Calculated properties

TaSn3S4Se4 in P3m1 by r2SCAN+D3(BJ) => atomic volume 23.2 Å3/atom
CdAl2GeSbAs3 in Cm by WC => hole eff. mass (directional harmonic avg.) 0.118 m_e